DFT results

- ZnP2S6 (space group C2/c), As-on-S substitution, 8f (0.15, 0.44, 0.58): r2SCAN with HSE06 band edges (+/0) donor level above the valence band 0.62 eV, (+/0) donor level below the conduction band 2.42 eV, (0/-) acceptor level above the valence band 1.49 eV, (0/-) acceptor level below the conduction band 1.56 eV
- CaO2 (space group C2/c), Ca vacancy, Δμ from equilibrium with the host's decomposition products: r2SCAN with HSE06 band edges (remark: further charges may be stable) midgap formation energy -0.21 eV
- NaTmS2 (space group R-3m), (0001) surface, ending in half a plane of Na over S: r²SCAN direction-averaged surface stress (tensile positive) -0.5 N/m
- half-Heusler TiCoSb, interstitial H atom: r2SCAN with HSE06 band edges (+/0) donor level above the valence band 1.37 eV, (+/0) donor level below the conduction band 0.03 eV, (0/-) acceptor level above the valence band 1.39 eV, (0/-) acceptor level below the conduction band 0.02 eV
- wurtzite InAs, Mg-on-In substitution: DD-RSH-CAM (0/-) acceptor level above the valence band 0.04 eV, (0/-) acceptor level below the conduction band 0.52 eV
- CoFeSe2 (space group P-4m2): r2SCAN+rVV10 E_exfol 21.7 meV Å⁻², E_exfoliation 79 meV per atom, electrostatic potential step across the monolayer 0.21 eV, overall nucleus-to-nucleus thickness of the 2D sheet 2.95 Å
- PdS2O7 (100) surface (space group P21/c), Pd-terminated, with a half-occupied layer of O and O beneath: r²SCAN sphere-integrated magnetic moment of the topmost palladium atoms 0.00 μB
- δ-GeS2 (space group I41/acd), F-on-S substitution, Wyckoff position 16d at (0, 0.25, 0.01): r2SCAN+rVV10 with HSE06 band edges (+/0) donor level above the valence band 1.64 eV, (+/0) donor level below the conduction band 1.71 eV, (0/-) acceptor level above the valence band 2.02 eV, (0/-) acceptor level below the conduction band 1.33 eV
- Sr2YSbO6 (space group P21/c), Sr-on-Y antisite: r2SCAN with HSE06 band edges E_ZPL (electron capture, initial charge 0) 4.62 eV, relaxation energy for electron capture in charge state 0 1.41 eV, average vibrational quantum for electron capture by a centre of charge 0 55 meV, lower bound to the Huang-Rhys S factor for electron capture at a centre in charge state 0 25.7, classical barrier for nonradiative electron capture in the 0 charge state 1.82 eV, emission maximum assuming radiative electron capture by a center of charge 0 3.21 eV
- Bi2(SO4)3 (0001) surface (space group R-3), BiO3-terminated, with S3O3 beneath, from the bulk band edges: r²SCAN E_vac − E_CBM 2.77 eV
- Ba2SrIn2O6 (101) surface (space group I4/mmm), InO-terminated, with O beneath: r²SCAN γ_surf 0.85 J m-2
- Ag3PSe4 (space group Pmn21), As-on-Se substitution, Wyckoff site 4b, x = 0.23, y = 0.64, z = 0.5: r2SCAN with HSE06 band edges (remark: further charges may be stable) unpaired electron count at charge 0 1, unpaired electron count at charge -1 0.00